CoMo (P2_1/m), (10-1)-oriented surface | DFT (PBEsol) | electron work function 4.17 eV